DFT results

According to r²SCAN, RbBe2F5 in No. 5 (+3% shear strain between [010] and [100]) has a calculated lowest direct bandgap of 8.229 eV. At the LDA level, Ge2Si in No. 141 shows an atomic volume of 21 Å³/atom. At the GGA-PBEsol level, Ga2Al2N3P in No. 156 (+0.8% uniaxial strain along [1-100]) shows an electronic DOS in a window of about ±0.2 eV centered on the Fermi energy of 0.079 states/eV per atom, an energy relative to the unstrained structure of 0.438 meV atom⁻¹ and a uniaxial stress σ (positive in tension) of 1.538 GPa. According to HSE, AuAg2Sn in P4/mmm has an elastic stiffness c13 of 67.17 GPa, an elastic stiffness c33 of 112.0 GPa, an elastic stiffness c44 of 23.44 GPa, an isotropic Poisson ratio (VRH) of 0.386, a polycrystalline longitudinal sound velocity of 3.179 km s⁻¹ and a transverse wave speed cT in a polycrystalline solid of 1.370 km s⁻¹. At the HISS+SOC level, Al2Ga2Sb3As in P3m1 shows a calculated lowest direct bandgap of 0.674 eV. According to PBEsol on HSE06 bands + SOC, CSi7 in No. 121 has a directionally averaged electron mobility at 300 K of 1334 cm² V⁻¹ s⁻¹, an ab-plane electron mobility μe at T = 300 K of 1907 cm² V⁻¹ s⁻¹, a μe,∥c (300 K) of 185.8 cm² V⁻¹ s⁻¹, a μp at 300 K (isotropic average) of 555.2 cm² V⁻¹ s⁻¹, a basal-plane μp at 300 K of 556.8 cm² V⁻¹ s⁻¹ and a hole drift mobility μp (∥ c, T = 300 K) of 551.9 cm² V⁻¹ s⁻¹. At the r²SCAN level, K2CaCl4 in No. 12 (+2% biaxial strain in the (010) plane) shows an energy relative to the unstrained structure of 2.721 meV atom⁻¹ and an average in-plane normal stress (+ tensile, − compressive) of 0.732 GPa. According to SevenNet-l3i5 (machine-learned potential), TiAgZnAl in No. 216 has an atomic volume of 16 Å³/atom.